crystal & case & functional & result \\
\hline
the first transition state in the aqueous cleavage of the Si-N bond of Si(NH2)2(OH)-NH2 (a cluster model of silicon nitride) by OH⁻ & 3 further explicit waters, etchant at 1 mol/L, associative path; at this point: Si-O forms and H transfer & B3LYP-D4/C-PCM & Si-N distance (bond to the leaving group) 1.720 Å; magnitude of the imaginary frequency 176 cm-1; Si-O distance (forming bond) 2.466 Å; angle between the forming bond and the bond to the leaving group 82 degrees \\
Si(NHSiH$_3$)$_2$(OH)-NHSiH$_3$ (silicon nitride cluster model) + OH⁻ in water at the first intermediate of Si-N cleavage & 3 further explicit waters, etchant at 1 mol/L, associative path; at this point: adduct & B3LYP-D4/C-PCM & Si-N distance (bond to the leaving group) 1.756 Å \\
second intermediate in the aqueous cleavage of the Si-N bond of Si(NH2)2(OH)-NHSiH3 (a cluster model of silicon nitride) by water & 3 further explicit waters, in pure water, associative path; at this point: adduct & B3LYP-D4/C-PCM & Si-N distance (bond to the leaving group) 1.738 Å \\
first transition state in the aqueous cleavage of the Si-N bond of Si(NH2)3-NH2 (a cluster model of silicon nitride) by water (helped by acetic acid) & 3 further explicit waters, etchant at 1 mol/L, associative path; at this point: Si-O forms & B3LYP-D4/C-PCM & Si-N distance (bond to the leaving group) 1.905 Å; magnitude of the imaginary frequency 138 cm-1; Si-O distance (forming bond) 2.321 Å; angle between the forming bond and the bond to the leaving group 175 degrees \\
the first transition state in the aqueous cleavage of the Si-N bond of SiF3-NHSi(OH)3 (a cluster model of silicon nitride) by HF & 3 further explicit waters, etchant at 1 mol/L, associative path; at this point: Si-F forms and H transfer & B3LYP-D4/C-PCM & Si-N distance (bond to the leaving group) 1.683 Å; magnitude of the imaginary frequency 191 cm-1; Si-F distance (forming bond) 2.380 Å; angle between the forming bond and the bond to the leaving group 80 degrees \\
first Si-N cleavage intermediate (silicon nitride cluster model Si(NH$_2$)$_2$F-NHSiH$_3$, etchant H$_3$PO$_4$, aqueous) & 6 further explicit waters, etchant at 1 mol/L, associative path; at this point: adduct & B3LYP-D4/C-PCM & Si-N distance (bond to the leaving group) 1.721 Å; Si-O distance (new bond) 1.694 Å; angle between the new bond and the bond to the leaving group 118 degrees \\
second TS of Si-N bond scission by HCl in aqueous solution (Si(NH$_2$)$_2$F-NHSiH$_3$ cluster model of silicon nitride) & 3 further explicit waters, etchant at 1 mol/L, its parts already together, associative path; at this point: H transfer & B3LYP-D4/C-PCM & Si-N distance (bond to the leaving group) 1.715 Å; magnitude of the imaginary frequency 513 cm-1 \\
gaseous Si(NMe2)3(hfac) & hfac: hexafluoroacetylacetonato & PBE0-D3(BJ) & Si-N distance (centre to ligand) 1.697 Å; shortest Si-O distance (centre to ligand) 1.706 Å; longest Si-O distance (centre to ligand) 3.446 Å; intrinsic atomic orbital charge on the central Si 1.56 e; Bader charge on the central Si 3.18 e \\